Simulation summary

1. β-Si3N4 (space group P63/m), Si on N's site next to a vacancy of N, on the N site with 3 Si neighbours at a mean 1.73 Å and the N site with 3 Si neighbours at a mean 1.74 Å, net spin 1 μB at charge +1 and 0 μB at charge 0, in a metastable form at charge +1: DD-r²SCAN (remark: such values missed their lab check) vertical emission energy if radiative (electron capture at charge +1) 3.80 eV, vertical photoionization energy (electron release from charge 0) 5.81 eV, vertical emission energy if radiative (hole capture at charge 0) 1.14 eV, vertical photoionization energy (hole release from charge +1) 3.15 eV